Within r2SCAN+rVV10, a (10-14)-oriented MgHf(BO3)2 surface (R-3, No. 148) is found to have a surface energy of 1.2 J m-2.
Within HSE06, lithium metahafnate (Li2HfO3) (C2/c, No. 15) is found to have a theoretical bandgap of 6.0 eV.
Within r2SCAN+rVV10, a (112) slab of aluminium orthovanadate (AlVO4) (Cmcm, No. 63) is found to have a surface energy of 0.9 J m-2.
The (100) surface of ScTiN2 (I41/amd) was studied in r2SCAN, where its surface energy equals 1.4 J m-2.
Zr3FeAl5 (P-3m1, No. 164) was studied in r2SCAN, where its volume equals 17 Å³ per atom.
Ta3W2Ni4 (R-3m, No. 166) was studied in r2SCAN, where its spin polarization P of the electric current (P < 0 for minority spin) equals 0.00 %, its lowest Drude plasma frequency in any crystal direction equals 1.98 eV, its plasma frequency maximized over polarization directions equals 2.50 eV, its bulk resistivity times mean free path, ρ0λ equals 21.0 10⁻¹⁶ Ω m², its ρλ along the best axis equals 18.2 10⁻¹⁶ Ω m² and its worst-axis ρλ product equals 22.8 10⁻¹⁶ Ω m².
chalcopyrite AgGaSe2 (I-42d) was studied in HSE06, where its theoretical bandgap equals 1.4 eV. When it is measured, the band gap is 1.74 eV (chalcopyrite, direct).
YCI (C2/m, No. 12) was studied in rev-vdW-DF2, where its total magnetic moment per atom equals 0.0 Bohr magnetons per atom.
Al9O (P3m1, No. 156) was studied in r2SCAN+rVV10, where its rigidity modulus equals 49 GPa and its Young's modulus equals 126 GPa.
La3AgO6 (P2/m, No. 10) was studied in HSE06, where its theoretical bandgap equals 2.5 eV.
EuAg3MgIr3(SO4)8 (C2/m, No. 12) was studied in HSE06, where its theoretical Eg^dir equals 1.81 eV.
Within r2SCAN, Ir16Al16H (I4/mmm, No. 139) (no spin) is found to have a ΔHf of -1.0 eV per atom.
Within r2SCAN, Pt2In2O7 (Fd-3m, No. 227) is found to have a ΔHf of -1.3 eV per atom.
rhombohedral germanium(II) selenide was studied in r2SCAN+D4, where its volumetric mass density equals 5.42 g/cm³ and its energy above the lowest-energy combination of other phases equals 46 meV per atom. In the lab, GeSe (Pnma) shows a density of 5.6 g/cm³.
Within the RPA on parting layers (on PBEsol's orbitals, with r2SCAN+rVV10's spacing and relaxation), CrSCl (Pmmn) is found to have an E_exf (RPA) of 14.1 meV/Å².
LaPrNi8Ru2 (Pmma, No. 51) was studied in r2SCAN, where its volumetric mass density equals 8.88 g/cm³, its energy above the lowest-energy combination of other phases equals 49 meV per atom and its electronic density of states at the Fermi level N(EF) equals 0.82 per eV per atom.